Formula  Symmetry  System  Functional  Remark  Result  measured
CoNiSi4  P4/mmm, No. 123  -2% (001) biaxial strain  GGA-PBEsol  -  DOS near EF (about ±0.2 eV) 0.172 states/eV per atom; strain energy per atom 8.187 meV/atom; average of the two in-plane principal stresses (tension taken as positive) -5.036 GPa  -
BaPbHfZrO6  Pmmm, No. 47  +2% [010] uniaxial strain  r²SCAN  doubtful  effective mass of electrons 0.71 m0  -
ordered Sn0.625Ge0.375O  Imm2, No. 44  +0.75% (001) biaxial strain  rVV10  -  strain energy per atom 1.018 meV/atom; average of the two in-plane principal stresses (tension taken as positive) 1.215 GPa  -
ordered Ba0.5Ca0.5TiO3  Amm2, No. 38  -  GGA-PBE  -  calculated direct band gap 2.465 eV  -
ordered SrHf0.5Zr0.5O3  Fm-3m, No. 225  at 3 gigapascals  r²SCAN  doubtful  hole eff. mass (directional harmonic avg.) 1.244 m0  -
In5Te3S2  I4/mmm  -4.5% uniaxial strain along [100]  GGA-PBEsol  -  volume per atom 26.2 Å³/atom  -
Zr3VN4  Pm-3m, No. 221  -  RPBE  -  DOS near EF (about ±0.4 eV) 0.256 states/eV per atom; largest single-site spin moment (m_max) 1.946 Bohr magnetons  -
AuAsPF  P3m1, No. 156  -  PBE+D3(BJ)  -  formation energy from the elements -0.12 eV atom⁻¹  -
ordered CdS0.5Se0.375Te0.125  Pm, No. 6  -1% [001] uniaxial strain  MACE-MPA-0+D3(BJ) (machine-learned potential)  -  strain energy per atom 0.409 meV/atom; stress along the uniaxial loading direction (positive for tension) -0.470 GPa  -
B1 CsF  -  -  WC  -  hole eff. mass (directional harmonic avg.) 1.935 m0  -
Cd4HgS5  I-4m2  -  GGA-PBE  -  formation energy from the elements -0.53 eV atom⁻¹  -
LiHfAu2  Fm-3m  at 2 GPa  GGA-PBEsol  -  calculated band gap Eg 0.00 eV  -
WTe3O12  Pmm2  -  rev-vdW-DF2  -  mass density 6.578 g/cm³; average nearest-neighbor distance ⟨dNN⟩ 1.888 angstrom; lattice constant a 3.782 angstrom; unit-cell edge length b 3.862 angstrom; cell length c 13.11 angstrom; mean bond length between the Te site and its 5 nearest neighbours 1.959 angstrom  -
BiSbO4  Cmmm, No. 65  at the lattice parameters of BiVO4  GGA-PBEsol  -  effective mass of electrons 0.59 m0  -
normal spinel MnGa2O4  -  -  r²SCAN  not the ground state  effective mass of electrons 0.25 m0  -
GaInAsBi  R3m, No. 160  -  GGA-PBE  doubtful  elastic tensor component C44 19.14 GPa; Poisson's ratio from the Hill-averaged bulk and shear moduli 0.286; vL (polycrystal) 3.354 km s⁻¹; polycrystalline transverse sound velocity 1.836 km s⁻¹; θD^el 193.4 K  -
Cu2NCl  C2  -  GGA-PBEsol  -  mean bond length between the Cl site and its 2 nearest neighbours 2.245 angstrom  -
SrZrTe6  -  atomically thin sheet, biaxially strained in plane by +3.6%  GGA-PBEsol  -  average nearest-neighbor distance ⟨dNN⟩ 3.104 angstrom; out-of-plane distance between the outermost atoms 8.944 angstrom; minimum first-shell distance around Zr 2.927 angstrom; first-shell Zr bond distance (max.) 3.270 angstrom  -
hexagonal close-packed Na  -  -  GGA-PBE  -  DOS near EF (about ±0.2 eV) 0.462 states/eV per atom  -
ZrSi5C4Ge2  Pmm2, No. 25  -  GFN1-xTB (tight binding)  doubtful: it relaxed to a cell whose proportions differ from the given one's by over 8%; without LO-TO splitting  highest optical phonon frequency at Γ 799 cm⁻¹  -
Hg2PI  R3m  -  PBE+D3(BJ)  -  formation energy from the elements -0.09 eV atom⁻¹  -
TiNbN2  P4/mmm  +1% uniaxial strain along [110]  PET-MAD-S 1.6 (machine-learned potential)  -  volume per atom 10.3 Å³/atom  -
Ga2AlSb3  Imm2, No. 44  -  LDA  doubtful: the gap is so narrow that the bands may be inverted  hole eff. mass (directional harmonic avg.) 0.051 m0  -
ordered Zr0.5Hf0.5Se2  P4/mmm, No. 123  -  GGA-PBE  doubtful  DOS near EF (about ±0.2 eV) 0.330 states/eV per atom  -
GeWO5  I4mm, No. 107  -  r²SCAN  -  calculated band gap Eg 2.24 eV  -
Sr2BiTaO6  Pmm2  -  GGA-PBE  doubtful  hole eff. mass (directional harmonic avg.) 1.042 m0  -
Rb2MnTe2  Ibam  -2.25% biaxial strain in the (001) plane  GGA-PBE  -  largest single-site spin moment (m_max) 4.683 Bohr magnetons; strain energy per atom 4.891 meV/atom; average of the two in-plane principal stresses (tension taken as positive) -0.903 GPa  -
GeBiSb3Te7  P3m1  -  GGA-PBE  doubtful: it includes the strain energy of another functional's geometry  formation energy from the elements -0.15 eV atom⁻¹  -
SiSSe  P3m1, No. 156  -  PBE+D3(BJ)  -  volume per atom 19.3 Å³/atom  -
Hf4CN3  Cmmm  +3% uniaxial strain along [100]  GGA-PBEsol  -  lattice constant a 6.585 angstrom; unit-cell edge length b 9.004 angstrom; cell length c 3.166 angstrom; mass density 13.59 g/cm³; average nearest-neighbor distance ⟨dNN⟩ 2.248 angstrom; minimum first-shell distance around Hf 2.239 angstrom  -
YNbO4  P2/c, No. 13  +1% (010) biaxial strain  GGA-PBEsol  without LO-TO splitting  highest optical phonon frequency at Γ 786 cm⁻¹  unstrained YNbO4 (M fergusonite (monoclinic), C2/c): highest zone-centre phonon 832 cm⁻¹ (Raman-active modes only, Raman spectroscopy)
IrNiSi2  Pmn2_1, No. 31  +3% (001) biaxial strain  PET-OMAD-S (machine-learned potential)  -  strain energy per atom 21.01 meV/atom; average of the two in-plane principal stresses (tension taken as positive) 8.031 GPa  -